Pd2Pt3Zn (#70) / r²SCAN / imaginary part of the interband dielectric function at 3 eV: 11 / imaginary part of the interband dielectric function at 5 eV: 5.1
Na4GaIr3S8 (#166) / r²SCAN / hole effective mass in the ab plane: 1.2 m_0 / effective hole mass along the crystallographic c axis: 1.9 m_0
Sr2Ag3GaGe4 (#115) / r²SCAN / Ge 4s orbital occupancy per atom: 1.6 / EF-referenced center of mass of the occupied Ge 4s partial DOS: -8.38 eV / Ge 4p orbital occupancy per atom: 3.2 / EF-referenced center of mass of the occupied Ge 4p partial DOS: -2.77 eV
WIr2Pt (#40) / r²SCAN / average W Bader charge: 1.36 e / average Ir Bader charge: -0.42 e / average Pt Bader charge: -0.52 e
Ba6Ag16N (#229) / r²SCAN / reflectance at 450 nm: 49 % / reflectance at 550 nm: 52 % / reflectance at 633 nm: 59 % / reflectance at 650 nm: 59 %
CoMnP4O12 (#15) / r2SCAN+U / magnetic moment: 0.0 μB per atom
La2Ir2Te (P63/mmc) / r2SCAN+rVV10 / La 5d orbital occupancy per atom: 2.0 / EF-referenced center of mass of the occupied La 5d partial DOS: -2.90 eV / La 4f orbital occupancy per atom: 0.2 / EF-referenced center of mass of the occupied La 4f partial DOS: -1.98 eV / Ir 5d orbital occupancy per atom: 8.0 / EF-referenced center of mass of the occupied Ir 5d partial DOS: -2.78 eV
TiAuZn6 (P4/mmm) / r²SCAN / reflectance at 450 nm: 58 % / reflectance at 550 nm: 58 % / reflectance at 633 nm: 59 % / reflectance at 650 nm: 59 %
RaVSeS2 (#38) / r2SCAN+rVV10 / bare plasma frequency ωpl: 1.48 eV / root mean square (RMS) electron velocity on the Fermi surface: 2.11 ×10⁵ m/s / ρ0λ product: 52.1 ×10⁻¹⁶ Ω m² / minimum plasma energy ħω_p: 0.64 eV / largest principal plasma frequency: 2.18 eV / resistivity–mean free path product along the best axis: 24.6 ×10⁻¹⁶ Ω m²
La2Pt (#12) / r²SCAN / net magnetization: 0.061 T / spin polarization at the Fermi level: 0.0 %
AgPbRhF6 (#102) / r²SCAN / closest Rh–F contact distance: 1.99 Å / closest Ag–F contact distance: 2.39 Å / closest Pb–F contact distance: 2.42 Å
BaSr2CaSb2O (#107) / r2SCAN+rVV10 / modulus of rigidity: 25.2 GPa / E: 62.3 GPa / Poisson's ratio (μ): 0.24 / ρ: 4.72 g/cm3 / bulk modulus under hydrostatic loading: 38.3 GPa / universal elastic anisotropy index: 0.41